Simulation summary

When Ti<sub>2</sub>VCr<sub>2</sub>N<sub>5</sub> (space group No. 160) is calculated with SevenNet-l3i5 (machine-learned potential) (remark: without LO-TO splitting), the maximum zone-center phonon frequency (no LO-TO splitting) is 593 1/cm. We ran r²SCAN+D3(BJ) on C<sub>12</sub>H<sub>11</sub>Cl<sub>3</sub>CoN<sub>6</sub> (space group No. 2) (at 1 GPa) (remark: without LO-TO splitting) and found that its maximum zone-center phonon frequency (no LO-TO splitting) is 3409 1/cm. We ran DFT-HSE06 on ZrRu<sub>2</sub>N (space group No. 129) (remark: doubtful; without LO-TO splitting) and found that its maximum zone-center phonon frequency (no LO-TO splitting) is 604 1/cm. We ran PET-OMat-S (machine-learned potential) on HfTa<sub>6</sub>Nb<sub>2</sub> (space group No. 164) (remark: without LO-TO splitting) and found that its maximum zone-center phonon frequency (no LO-TO splitting) is 180 1/cm. When ordered Sn<sub>0.1875</sub>Ge<sub>0.75</sub>Si<sub>0.0625</sub> (space group No. 160) is calculated with SevenNet-l3i5 (machine-learned potential) (remark: without LO-TO splitting), the maximum zone-center phonon frequency (no LO-TO splitting) is 341 1/cm. When ScAg<sub>2</sub>BiS<sub>4</sub> (space group No. 10) is calculated with DFT-PBEsol (remark: without LO-TO splitting), the maximum zone-center phonon frequency (no LO-TO splitting) is 271 1/cm. When Mo<sub>3</sub>GeSi<sub>5</sub> (space group No. 107) is calculated with SevenNet-l3i5 (machine-learned potential) (remark: without LO-TO splitting), the maximum zone-center phonon frequency (no LO-TO splitting) is 472 1/cm. When TaWN<sub>2</sub> (space group No. 187) (-1.2% biaxial strain parallel to (0001)) is calculated with PET-OMat-S (machine-learned potential) (remark: without LO-TO splitting), the maximum zone-center phonon frequency (no LO-TO splitting) is 446 1/cm.